According to MACE-MPA-0 (machine-learned potential), HfZrZn4 (space group Immm, no. 71) has a Hill shear modulus of 60.96 GPa, an E_VRH of 149.2 GPa, a VRH Poisson's ratio of 0.224, an isotropic aggregate VP of 4.469 km/s, a transverse sound velocity vt of the polycrystalline aggregate of 2.666 km/s and a θD from elastic constants of 340.7 K.
At the PET-OMat-S (machine-learned potential) level, SrMnAgP (space group P4/nmm, no. 129) shows a Hill shear modulus of 22.68 GPa, an E_VRH of 59.86 GPa, an elastic constant C11 of 105.2 GPa, an elastic constant C12 of 54.09 GPa, an elastic constant C13 of 30.66 GPa and an elastic constant C33 of 72.84 GPa.
According to optB86b-vdW, Mg2C (space group Fm-3m) has a Hill shear modulus of 83.59 GPa, an E_VRH of 193.8 GPa, an elastic constant C11 of 284.9 GPa, an elastic constant C12 of -0.24 GPa and an elastic constant C44 of 57.59 GPa.
According to PET-OMat-S (machine-learned potential), NbCo4Pt (space group F-43m, no. 216) has a Hill shear modulus of 89.19 GPa, an E_VRH of 231.8 GPa, an elastic constant C11 of 307.4 GPa, an elastic constant C12 of 135.5 GPa, an elastic constant C44 of 91.41 GPa and a VRH Poisson's ratio of 0.300.
At the MACE-MPA-0 (machine-learned potential) level, CrRu5 (space group Cmmm, no. 65) shows a Hill shear modulus of 177.0 GPa, an E_VRH of 441.9 GPa, a VRH Poisson's ratio of 0.248, an isotropic aggregate VP of 6.858 km/s, a transverse sound velocity vt of the polycrystalline aggregate of 3.970 km/s and a θD from elastic constants of 547.8 K.
According to DFT-PBEsol, TlInF6 (space group R-3, no. 148) has a Hill shear modulus of 16.24 GPa, an E_VRH of 37.36 GPa, an elastic constant C11 of 32.76 GPa, an elastic constant C12 of -3.05 GPa and an elastic constant C13 of 19.98 GPa.
According to MACE-MPA-0+D3(BJ) (machine-learned potential), Cd2Hg3ZnS6 (space group Cm, no. 8) has a Hill shear modulus of 13.64 GPa, an E_VRH of 37.93 GPa, a VRH Poisson's ratio of 0.390, an isotropic aggregate VP of 3.524 km/s, a transverse sound velocity vt of the polycrystalline aggregate of 1.494 km/s and a θD from elastic constants of 173.0 K.
According to MACE-MPA-0 (machine-learned potential), NbRuIr2 (space group P4/mmm) has a Hill shear modulus of 183.4 GPa, an E_VRH of 466.2 GPa, an elastic constant C11 of 544.5 GPa, an elastic constant C12 of 255.1 GPa, an elastic constant C13 of 234.5 GPa and an elastic constant C33 of 518.1 GPa.